Simulation summary

| compound | symmetry | case | theory | remark | vertical emission energy for radiative hole capture at charge state +2 [eV] | vertical photoionization energy for hole emission from charge state +3 [eV] |
|---|---|---|---|---|---|---|
| monoclinic HfO2 | P21/c | F on O's site next to a vacancy of O, on the O site with 3 Hf neighbours at a mean 2.08 Å and the O site with 3 Hf neighbours at a mean 2.08 Å, net spin 0 μB at charge +3 and 1 μB at charge +2 | DD-r2SCAN | the pair isn't bound at some charges; the host also self-traps holes; such values missed their lab check | 2.56 | 5.25 |